When Gd$_{2}$MnIrB$_{4}$ (P2$_{1}$/m, No. 11) is calculated with r²SCAN+rVV10, the largest atomic moment is 7.06 μB, the magnetisation is 1.37 T, the size of the spin polarisation at Fermi level is 74 % and the lead of parallel spins over the best other order is -74 meV per magnetic atom.
We ran r²SCAN on the (10$\bar{1}$) face of Ca$_{2}$WRe$_{2}$O$_{12}$ (C2/c, No. 15) and found that its surface energy is 0.37 J/m².
We ran r²SCAN on ordered Li$_{2}$MgGa$_{0.5}$Al$_{0.5}$ (P$\bar{4}$m2, No. 115) and found that its volume is 17.6 Å³ per atom.
We ran r²SCAN on gamma-Be$_{2}$(BO$_{3}$)F and found that its bulk modulus is 132 GPa.